DFT-r2SCAN predicts that GaBaSi (P-6m2) has a mass density of 4.868 g/cm³, a mean nearest-neighbour distance of 2.815 angstrom, a lattice parameter a of 4.233 angstrom, a c-axis length of 5.169 angstrom and a mean bond length between the Ga site and its 3 nearest neighbours of 2.444 angstrom.

DFT-r2SCAN gives Ni2Co3 (C2/m) a mass density of 9.189 g/cm³, a mean nearest-neighbour distance of 2.441 angstrom, a lattice parameter a of 7.713 angstrom, a cell parameter along the b axis of 3.533 angstrom, a c-axis length of 5.457 angstrom and a ∠(a, c) of the conventional cell of 134.4 °.

DFT-r2SCAN gives GaIrNbLi (F-43m) a mass density of 10.45 g/cm³, a mean nearest-neighbour distance of 2.653 angstrom, a lattice parameter a of 6.126 angstrom and a mean bond length between the Ga site and its 8 nearest neighbours of 2.653 angstrom.

DFT-HSE06 predicts that TiLi2RbCsSe4 (P2) has a mass density of 3.640 g/cm³, a mean nearest-neighbour distance of 2.711 angstrom, a lattice parameter a of 6.265 angstrom, a cell parameter along the b axis of 6.229 angstrom, a c-axis length of 7.551 angstrom and a ∠(a, c) of the conventional cell of 112.7 °.

r2SCAN+D3(BJ) predicts that Sn2ZrS2Se4 (P3m1) has a mass density of 5.230 g/cm³, a mean nearest-neighbour distance of 2.647 angstrom, a lattice parameter a of 3.764 angstrom, a c-axis length of 18.34 angstrom and a mean bond length between the Sn site and its 6 nearest neighbours of 2.671 angstrom.

DFT-r2SCAN predicts that TaLaMg2Se6 (R-3) has a mass density of 5.373 g/cm³, a mean nearest-neighbour distance of 2.645 angstrom, a lattice parameter a of 7.040 angstrom, a c-axis length of 18.19 angstrom and a mean bond length between the Mg site and its 6 nearest neighbours of 2.757 angstrom.

DFT-r2SCAN gives Y3Au3Ag3AlGa2 (Imm2) a mass density of 9.525 g/cm³, a mean nearest-neighbour distance of 2.862 angstrom, a lattice parameter a of 4.775 angstrom, a cell parameter along the b axis of 14.32 angstrom, a c-axis length of 6.872 angstrom and an average distance from Al to its 8 nearest neighbors of 2.832 angstrom.

DFT-r2SCAN gives SiSn (R-3m) a mass density of 4.511 g/cm³, a mean nearest-neighbour distance of 2.549 angstrom, a lattice parameter a of 4.213 angstrom, a c-axis length of 42.19 angstrom and a mean bond length between the Sn site and its 4 nearest neighbours of 2.715 angstrom.

DFT-PBEsol predicts that AgCuC2 (C2/m) has a mass density of 7.155 g/cm³, a mean nearest-neighbour distance of 2.022 angstrom, a lattice parameter a of 6.604 angstrom, a cell parameter along the b axis of 2.749 angstrom, a c-axis length of 5.581 angstrom and a ∠(a, c) of the conventional cell of 116.5 °.

DFT-r2SCAN predicts that CdLaSi2 (P-3m1) has a mass density of 5.477 g/cm³, a mean nearest-neighbour distance of 2.705 angstrom, a lattice parameter a of 4.331 angstrom, a c-axis length of 11.48 angstrom and a mean bond length between the Cd site and its 4 nearest neighbours of 2.670 angstrom.

DFT-r2SCAN gives Cu5Ca (F-43m) a mass density of 6.937 g/cm³, a mean nearest-neighbour distance of 2.601 angstrom, a lattice parameter a of 6.997 angstrom and a mean bond length between the Ca site and its 16 nearest neighbours of 2.935 angstrom.

DFT-r2SCAN gives AuGeAs (P3m1) a mass density of 9.955 g/cm³, a mean nearest-neighbour distance of 2.636 angstrom, a lattice parameter a of 3.750 angstrom, a c-axis length of 4.718 angstrom and a mean bond length between the Ge site and its 6 nearest neighbours of 2.649 angstrom.

DFT-r2SCAN gives GeTiO4 (P21/c) a mass density of 5.176 g/cm³, a mean nearest-neighbour distance of 1.895 angstrom, a lattice parameter a of 5.374 angstrom, a cell parameter along the b axis of 4.491 angstrom, a c-axis length of 5.347 angstrom and a ∠(a, c) of the conventional cell of 113.5 °.

DFT-r2SCAN gives Cu2Sn2Ca3As4 (P-3m1) a mass density of 4.995 g/cm³, a mean nearest-neighbour distance of 2.711 angstrom, a lattice parameter a of 4.133 angstrom, a c-axis length of 17.63 angstrom and a mean bond length between the Sn site and its 7 nearest neighbours of 3.450 angstrom.

DFT-r2SCAN predicts that cubic cesium potassium antimonide (-2% isotropic strain within the (001) plane) has a mass density of 3.497 g/cm³, a mean nearest-neighbour distance of 3.718 angstrom, a min. K–1NN distance of 3.718 angstrom, a distance from K to its farthest first-shell neighbor of 3.718 angstrom and an out-of-plane strain normal to (001) of 1.803 %.

DFT-r2SCAN predicts that CdMgBa (P-6m2) has a mass density of 4.410 g/cm³, a mean nearest-neighbour distance of 3.291 angstrom, a lattice parameter a of 5.325 angstrom, a c-axis length of 4.201 angstrom and a mean bond length between the Cd site and its 3 nearest neighbours of 3.074 angstrom.